{"formula": "single Ru adatom on Mo(110) with Ti in a quarter of its top layer", "xc": "DFT (PBEsol)", "remark": "the same calculation in r2SCAN+rVV10 missed its lab check on metal adatoms; the added element's arrangement is assumed", "adsorption energy relative to the free atom (negative = bound) [eV]": -7.221}
{"formula": "isolated Mo adatom on one Rh layer pseudomorphic with Cu(111)", "xc": "r²SCAN+rVV10", "remark": "this method missed its lab check on metal adatoms; the program warned about an electronic state; the slab's magnetism may be an artefact; the added element's arrangement is assumed", "adsorption energy relative to the free atom (negative = bound) [eV]": -4.071}
{"formula": "isolated Pd adatom on Co(0001)", "xc": "RPBE", "remark": "the same calculation in r2SCAN+rVV10 missed its lab check on metal adatoms", "adsorption energy relative to the free atom (negative = bound) [eV]": -2.838}
{"formula": "isolated Re adatom on W(211)", "xc": "DFT (PBEsol)", "remark": "the same calculation in r2SCAN+rVV10 missed its lab check on metal adatoms", "adsorption energy relative to the free atom (negative = bound) [eV]": -7.963}